Calculated properties

formula, symmetry, system, functional, remark, result
TeSO₄, No. 9, "neutral Li interstitial, 24-atom supercell", HSE06, -, theoretical widest gap near the Fermi level 1.670 eV; theoretical gap between filled and empty levels 1.670 eV; net spin moment of the cell 1 μB
Mn₃CrPt₁₂, No. 229, -, LDA, -, magnetocrystalline anisotropy (positive for an easy axis) 0.000 meV/atom; magnetocrystalline anisotropy per volume (positive for an easy axis) 0.000 MJ/m³; orbital moment of the most magnetic element 0.052 μB; energy of mixing from MnPt3 and CrPt3 in the Pm-3m structure 5.751 meV/atom; Poisson's ratio (Hill average) 0.328; longitudinal speed of sound in a polycrystal 4.710 km/s
AgBiW2O8, I-4, -, DD-RSH-CAM, -, theoretical widest gap near the Fermi level 5.021 eV; theoretical gap between filled and empty levels 5.021 eV
Li₁₀C₁₉PO₂₀, No. 8, -, r2SCAN, -, largest spin moment on one atom 0.137 μB
TiMoSiC₃, No. 156, "Ge dopant on a C site (site 1 of 6), sublattice concentration 1/18", OFR2, -, density of states within about 0.4 eV of the Fermi level 0.256 states/eV per atom
Hf₃ZrSeTe₇, No. 8, "free-standing 2D crystal, 1 monolayer", rVV10, -, cleavage energy 0.41 J/m2
La₄Pd₂Ag₅(1 0 0) surface, No. 10, 14.8 Å thin film, vdW-DF-cx, -, density of states within about 0.2 eV of the Fermi level 0.795 states/eV per atom
quartz-type germanium dioxide(101̄1) surface, -, 3.4 Å thin film, r2SCAN+D3(BJ), -, ionization potential 7.33 eV
CoNi₃, No. 44, -, PET-OMat-S (machine-learned potential), -, volume 10.8 Å³/atom
Mg2La2BiSbO, Cmcm, -, MACE-MPA-0 (machine-learned potential), -, formation energy -1.34 eV/atom
MgZr3Pt2PdAl2, Cm, "neutral Mg-on-Pt antisite, 27-atom cell, from the pure elements", r2SCAN+SOC, doubtful: it includes the strain energy of another functional's geometry, formation energy 3.15 eV
SrGeN₂, No. 14, "neutral Ge vacancy, 32-atom supercell", HSE06, -, mean outward shift of the defect site's first shell of neighbours 0.268 Å; largest shift of a host atom 0.763 Å
Ru₄Cu₃O₁₂, No. 204, "Sn dopant on a Ru site, 25% Sn-doped", PBEsol, -, density of states within about 0.4 eV of the Fermi level 0.624 states/eV per atom
MgMn₂Cl₆, No. 12, "free-standing 2D crystal, 2 layers thick", r2SCAN+rVV10, not the ground state, electron affinity 3.91 eV
Fe₃PtPd₂Ni₂, No. 8, "neutral Pd on the Fe site (next to 2 Fe, 4 Ni, 4 Pd and 2 Pt), 32-atom supercell", mBEEF, -, density of states within about 0.4 eV of the Fermi level 0.678 states/eV per atom; spin polarisation near the Fermi level -57.02 %; net spin moment of the cell 43.74 μB; largest spin moment on one atom 3.328 μB
Ba₂Al₄Si₃Ge, No. 21, "As dopant on a Si site (5-fold site), sublattice concentration 1/9", r2SCAN+SOC, doubtful: it includes the strain energy of another functional's geometry, substitution energy -0.33 eV
Ir₄Al(1 1 0) surface, No. 87, 8.5 Å thin film, HSE06, -, work function 5.09 eV
Y₂Zn₃Ge, No. 69, "neutral Ge vacancy, 36 atoms per supercell, pure elements as reference", optPBE-vdW, doubtful: it includes the strain energy of another functional's geometry, formation energy 2.27 eV
MgIn3Sn2, Cmmm, "(010) surface, 14.3 Å film", optB88-vdW, doubtful, density of states within about 0.2 eV of the Fermi level 0.518 states/eV per atom
ZrMo2Se4Te2, Cm, "sheet, 2 layers", r2SCAN+D3(BJ), -, mean distance to the nearest neighbour 2.599 Å; height between the outermost atoms 10.43 Å; mean spacing of the layers 6.735 Å
HfSn₂S₄Se₂, No. 12, "free-standing 2D crystal, 3 layers thick", BEEF-vdW, -, electron effective mass 0.69 m_e
YZr₃N₄, No. 65, "neutral H interstitial, 32-atom supercell", HSE06, -, density of states within about 0.4 eV of the Fermi level 0.233 states/eV per atom
Zr₂TiSi₂, No. 127, "vanadium dopant on a Ti site, sublattice concentration 1/6", optB88-vdW, doubtful: it includes the strain energy of another functional's geometry, substitution energy 0.52 eV
Ca2FeIrO6, C2/m, "neutral Fe vacancy, 40-atom cell", r2SCAN+rVV10, not the ground state, density of states within about 0.4 eV of the Fermi level 0.230 states/eV per atom; spin polarisation near the Fermi level 12.10 %; net spin moment of the cell 25.78 μB; largest spin moment on one atom 3.982 μB